TASK predicts that a polar-face SiO₂/4H-SiC structure with one Si atom near the interface replaced by Hf (2.5 Å into the amorphous SiO2 from interface 2, the C face, (000-1), of 4H-SiC against SiO2, at a site bonded to 1 C + 3 O) (remark: one site in one model; shallow levels aren't counted; includes a wider rearrangement of the stack; its rebonding leaves an atom further out short of a bond) has a stable charge state in the p-type limit (E_F at the top of the 4H-SiC valence band) of 1 e and an equilibrium defect charge with E_F aligned to the bottom of the conduction band of 4H-SiC of -2 e.